Simulation summary

the reaction Al(CH3)3* → Al(CH3)2* + CH3* on Ru(10-15) precovered with 1.8 acac per nm² (1.69 nm² cell, acac: acetylacetonate) was studied in RPBE//rev-vdW-DF2 (remark: the top lies below the separated reactants or products), where its activation energy from the adsorbed reactant equals -0.01 eV and its transition-state energy referenced to the vapour-phase reactant equals -1.18 eV.